Crystal & System & Method & Remark & Result \\
\hline
CsCl-type RuAl Σ5(310)[001] STGB decorated with N interstitials & solute coverage 3.55 atoms/nm² & r2SCAN + Landauer transport & this method missed its lab check on pure metals' clean boundaries; may not be converged & specific resistance added to the clean boundary's 0.71 fΩ m²; specific resistance 3.10 fΩ m²; mean electron reflection probability 80.2 %; Landauer conductance per area 0.2589 ×10¹⁵ S/m² \\
Al at the Σ9 (111)/(-1-15)[1-10] asymmetric tilt grain boundary in fcc Cu & substituting for Cu, 1.0 solute atoms per nm² & LAK + Landauer transport & the same calculation in r2SCAN missed its lab check on pure metals' clean boundaries; a lower structure may exist; may not be converged & specific resistance added to the clean boundary's 0.005 fΩ m²; specific resistance 0.150 fΩ m²; mean electron reflection probability (incident from the (111) grain) 14.0 %; mean electron reflection probability (incident from the (-1-15) grain) 14.8 %; Landauer conductance per area 0.9593 ×10¹⁵ S/m² \\
Σ75 52.2° asymmetric (3 -4 0)/(2 -11 10) GB in fcc Rh with segregated C & lowest-energy solute arrangement identified, 5.54 per nm² & PBEsol + Landauer transport & the same calculation in r2SCAN missed its lab check on pure metals' clean boundaries; the solute changed the boundary's structure; a lower structure may exist & specific resistance added to the clean boundary's 0.096 fΩ m²; specific resistance 0.519 fΩ m²; mean electron reflection probability (incident from the (3 -4 0) grain) 54.8 %; mean electron reflection probability (incident from the (2 -11 10) grain) 54.3 %; Landauer conductance per area 1.051 ×10¹⁵ S/m² \\
Al in fcc Ir (at the Σ3 (112)[1-10] STGB) & taking the place of iridium atoms, 2.76 solute atoms per square nanometre & r2SCAN + Landauer transport & this method missed its lab check on pure metals' clean boundaries; may not be converged & specific resistance added to the clean boundary's 0.149 fΩ m²; specific resistance 0.724 fΩ m²; mean electron reflection probability 59.1 %; Landauer conductance per area 0.8169 ×10¹⁵ S/m² \\
interstitial O at the asymmetric 52.2° grain boundary (3 -4 0)/(2 -11 10) (Σ75) in CsCl-type NiAl & site ranked 3 of 141 from the most stable by a learned potential, 0.81 solute atoms per nm² & r2SCAN + Landauer transport & this method missed its lab check on pure metals' clean boundaries; may depend on the cell's size; may not be converged & specific resistance added to the clean boundary's 0.090 fΩ m²; specific resistance 0.812 fΩ m²; mean electron reflection probability (incident from the (3 -4 0) grain) 45.3 %; mean electron reflection probability (incident from the (2 -11 10) grain) 45.8 %; Landauer conductance per area 0.5609 ×10¹⁵ S/m² \\
W substituting for Cu at the (101)[010] symmetric tilt grain boundary in θ-CuAl$_{2}$ & solute coverage 1.08 atoms/nm² & LAK + Landauer transport & the same calculation in r2SCAN missed its lab check on pure metals' clean boundaries; a lower structure of the clean boundary exists; may not be converged & specific resistance added to the clean boundary's 0.253 fΩ m²; specific resistance 0.930 fΩ m²; mean electron reflection probability 47.1 %; Landauer conductance per area 0.5065 ×10¹⁵ S/m² \\
O solute at the bcc Mo Σ3 (110) twist boundary & interstitial, 1.19 solute atoms/nm² & r2SCAN + Landauer transport & this method missed its lab check on pure metals' clean boundaries; may not be converged & specific resistance added to the clean boundary's 0.094 fΩ m²; specific resistance 0.854 fΩ m²; mean electron reflection probability 49.7 %; Landauer conductance per area 0.5819 ×10¹⁵ S/m² \\
Ni at the (10-12)[1-210] symmetric tilt grain boundary in hcp Ru & taking the place of ruthenium atoms, 2.92 solute atoms per square nanometre & r2SCAN + Landauer transport & this method missed its lab check on pure metals' clean boundaries; may not be converged & specific resistance added to the clean boundary's -0.040 fΩ m²; specific resistance 0.504 fΩ m²; mean electron reflection probability 46.7 %; Landauer conductance per area 0.9268 ×10¹⁵ S/m² \\